MACE-MPA-0 (machine-learned potential) gives Ir substituting for Sn in Sn₂TiO₄ (No. 135) (sublattice concentration 1/8) a substitution energy of 4.0 eV.

HSE06 predicts that Cl substituting for O (site 3 of 3) in KBa₃Nb₄O₁₂ (No. 123) (sublattice concentration 1/24) has a substitution energy of 4.6 eV.

WC predicts that Ti substituting for Rh (12-fold site) in Rh₂Al₅ (No. 194) (sublattice concentration 1/8) (remark: doubtful: it includes the strain energy of another functional's geometry) has a substitution energy of 2.7 eV.

r2SCAN predicts that S substituting for Se (site 2 of 4) in a sheet of Hf₂ZrTiSe₈ (sublattice concentration 1/16) has a substitution energy of -0.4 eV.